DFT results

Within HSE06, Pd on Al's site in wurtzite AlN [P63mc] (charge 0, spin 3/2, about C3v symmetry, nucleus: Al with 4 N at 1.88 to 1.89 Å, 3.11 Å from the atom with the most spin, mean of 3 alike) is found to have a ²⁷Al C$_{Q}$ of 2.18 MHz, a nuclear quadrupole coupling asymmetry η of 0.18, a spin density integrated over the atom's Voronoi cell of 0.006 electrons and a d-projected spin magnetization within the atom's PAW sphere of 0.003 electrons.

Within harmonic transition-state theory on rev-vdW-DF2, the reaction AlH3(N(CH3)3)* → AlH2(N(CH3)3)* + H* on Mo(110) precovered with 2.3 acac per nm² (1.75 nm² cell, acac: acetylacetonate) (remark: this method missed its lab check on clean surfaces' barriers; the layer has a lower arrangement that the search missed; may be too fast, as any rise to the separated fragments isn't counted) is found to have a log10 of the reactive sticking coefficient at 300 °C, neglecting site blocking by the layer of 0.0.

Within r²SCAN+rVV10 on rev-vdW-DF2 geometries, an ordered monolayer of the amine C12H27N (R-NH2 → RNH2*, R = dodecyl) on bare θ-TaN(0001), ending in Ta (remark: this kind of calculation missed its lab check) is found to have a SAM packing density with the lowest energy per adsorbate (3.84 vs 4.48 vs 5.38) of 3.84 molecules/nm².

the gas-phase ion-pair formation e⁻ + SiCl3(hfac) → SiCl3⁺ + hfac⁻ + e⁻ (hfac: hexafluoroacetylacetonato) was studied in ωB97M-V//ωB97X-D3(BJ) (remark: not checked against measurements), where its 0 K thermochemical threshold energy equals 8.04 eV.

Within r²SCAN on HSE06 geometries, hafnium-site tin neighboring hafnium-site magnesium in m-HfO$_{2}$ (charge -1, spin 1/2, about C1 symmetry, nucleus: O with 2 Hf at 1.97 to 2.06 Å and 1 Mg at 2.01 Å, 2.77 Å from the atom with the most spin) (remark: this charge is never the stable one) is found to have a C$_{Q}$(¹⁷O) of 0.98 MHz and a spin density integrated over the atom's Voronoi cell of 0.032 electrons.

Within r²SCAN+rVV10, a free-standing (100) film of 6 cation layers cut from rutile (P42/mnm) SnO2 (2×1 cell, with 3 HF taken up on each face per 30 Å² cell) (remark: not checked against measurements) is found to have a ⟨d(F–cation)⟩ for surface F bound to 1 cation of 1.97 Å, an average Bader charge of surface F bonded to 1 cation of -0.75 e, an avg. Bader charge of surface FH (no cation bonds) of 0.00 e, a mean cation–O bond length for 3-coordinate O at the surface of 2.05 Å, a Bader partial charge averaged over surface oxygen atoms bridging 3 cations of -1.30 e and a mean surface M–(μ_2-OH) distance of 2.07 Å.

Within r²SCAN, substitutional Ti on the Ta site in amorphous Ni$_{50}$Ta$_{50}$ (mean across local environments, one per site) (remark: this method missed its lab check; a learned potential made the glass; only 2 sites gave a value; sites were chosen for an easy hop of the host's atom) is found to have a relative activation energy for vacancy hopping vs Ta (barrier difference less binding) of -0.16 eV.

FE BaTiO$_{3}$ (tetragonal, P4mm, (001) orientation) contacted on both sides by VN(001) electrodes shorted together (16 cation planes thick, ending in TiO2 below and BaO above, rock-salt VN strained to fit the film, abrupt single-domain model, polarized toward the top interface) was studied in LDA on r²SCAN+rVV10 geometries (remark: not checked against measurements; carriers spilled into the film in r2SCAN+rVV10, so barriers and fields reflect a pinned band edge, not the interface), where its E$_{⊥}$ in the film (normal to the film plane, negative if opposing P) equals 0.3 MV/cm.